Calculated properties

When Hᵢ–La_Hf in baddeleyite-type hafnium oxide (charge +1, spin 1/2, about C1 symmetry, nucleus: Hf with 7 O at 2.03 to 2.23 Å, 3.1 Å from the atom with the most spin) is calculated with r2SCAN on HSE06 geometries (remark: the isotropic part lacks core polarization), the isotropic ¹⁷⁷Hf hyperfine coupling a is -7.90 MHz and the axial ¹⁷⁷Hf hyperfine coupling b (A∥ = a + 2b) is -0.36 MHz.